crystal; space group; theory; remark; ΔHf [eV per atom]
Bi2Cs2K2LiRb; R3m; PBEsol; -; -0.41
Sc5Pt4Ga; P4/mmm; r²SCAN; -; -1.20
Cd3GaInO6; R3m; rev-vdW-DF2; doubtful: it includes the strain energy of another functional's geometry; -1.44
Ru4ScZr5; P4/mmm; r2SCAN+rVV10; -; -0.53